Crystal & Case & Functional & Remark & Result \\
\hline
stack of α-In2Se3 (fourfold side down), α-In2Se3 (fourfold side up) and α-In2Se3 (fourfold side down) (bottom to top) in AbBcA CaBbC AbBcA stacking & sites lettered from the bottom, anions in capitals & LDA & not checked against measurements & spacing between the facing atomic planes of layers 1 and 2 (from the bottom) 2.882 Å; spacing between the facing atomic planes of layers 2 and 3 (from the bottom) 2.810 Å \\
5-layer stack of WS2 in AbA CaC BcB CbC BaB stacking & sites lettered from the bottom, anions in capitals & r2SCAN+rVV10 & - & spacing between the facing atomic planes of layers 1 and 2 (from the bottom) 3.128 Å; spacing between the facing atomic planes of layers 2 and 3 (from the bottom) 3.118 Å; spacing between the facing atomic planes of layers 3 and 4 (from the bottom) 3.127 Å; spacing between the facing atomic planes of layers 4 and 5 (from the bottom) 3.128 Å \\
a stack of MoSe2, WSe2 and MoSe2 (bottom to top) in AbA BaB AbA stacking & sites lettered from the bottom, anions in capitals, strained to a common lattice & optB86b-vdW & not checked against measurements & spacing between the facing atomic planes of layers 1 and 2 (from the bottom) 3.180 Å; spacing between the facing atomic planes of layers 2 and 3 (from the bottom) 3.180 Å \\
multilayer MoS$_2$ with 4 layers in an AbA–CaC–BcB–CbC arrangement & sites lettered from the bottom, anions in capitals & optB86b-vdW & not checked against measurements & spacing between the facing atomic planes of layers 1 and 2 (from the bottom) 3.037 Å; spacing between the facing atomic planes of layers 2 and 3 (from the bottom) 3.036 Å; spacing between the facing atomic planes of layers 3 and 4 (from the bottom) 3.059 Å \\